First-principles data

crystal & symmetry & theory & remark & electron effective mass m* [mₑ] \\
\hline
Mg2 Pb1 S3 & P$\bar{3}$m1 & HSE & - & 0.39 \\
Cd1 S1 Se4 Te1 Zn5 & P3 & GGA-PBEsol & - & 0.10 \\
Cs1 H6 K1 Si1 & F$\bar{4}$3m & SCAN & - & 0.45 \\
Al4 As1 P1 Sb2 & Amm2 & OFR2 & - & 0.20 \\
Al2 As2 Ga2 P1 Sb1 & P1 & r²SCAN & - & 0.17 \\
Mo2 N4 Na8 O3 S1 & P1 & GGA-PBEsol & - & 0.89 \\
ordered Cs$_{0.75}$Na$_{0.25}$Te & Immm & HSE & - & 0.27 \\
Nb1 O8 Sc2 Ta1 & P2 & SCAN & - & 1.97 \\
ordered GaSe$_{0.125}$S$_{0.875}$ & Cm & rev-vdW-DF2 & - & 0.18 \\
YSI & Pmmn & HISS & doubtful & 0.66 \\
Cl7 Nb3 Te1 & P$\bar{3}$m1 & LDA & - & 3.94 \\
Cd1 S2 Te1 Zn2 & P3m1 & WC & - & 0.10 \\
Ge1 S1 Se1 Sn1 & P2$_1$/m & LDA & - & 0.16 \\
Sb1 Sc1 Te3 & Pnma & BEEF-vdW & - & 0.54 \\
ordered SiSe$_{0.5}$S$_{0.5}$ & P1 & HSE & - & 0.34 \\
KSbSSe & Cm & r²SCAN & - & 0.24 \\